DFT results

Crystal  System  Functional  Remark  Relative energy (polar Pca2_1 phase = 0) [meV per formula unit]
non-polar orthorhombic (Pbcn) HfO2 with Ti on 9.38% of the cation sites  stress-free, one quasi-random Hf29Ti3O64 cell  r²SCAN+rVV10  not checked against measurements  34.0
tetragonal (P42/nmc) HfO2 with Zr on 75% of the cation sites, with the dopants filling adjacent cation planes in turn, normal to the polar phase's a axis  stress-free, Zr24Hf8O64 cell  LDA  the same calculation in r2SCAN+rVV10 missed its lab check  24.9